Calculated properties

Within r2SCAN+rVV10, ZrSbSe2 (space group P-3m1) is found to have a D_calc of 5.57 g/cm3, a signed distance to the hull of all other phases (positive above) of 33 meV atom⁻¹, an atomisation energy per atom of 4.69 eV/atom and a DOS(E_F) of 0.19 per eV per atom. Within r2SCAN+rVV10, rhombohedral Bi₂ScTe₃Cl₃ (space group #148) is found to have a net magnetization of 0.00 μB per atom. Within PBE0, triclinic Mg₅B₆O₁₄ (space group #2) is found to have a theoretical VBM–CBM gap of 7.73 eV. Within r2SCAN+rVV10, monoclinic CuFeOF₃ (space group #4) is found to have a maximum atomic magnetic moment μ_max of 3.71 μB, a μ_0M of 0.00 T and an E(lowest non-FM order) − E(FM) of -83.4 meV per magnetic atom.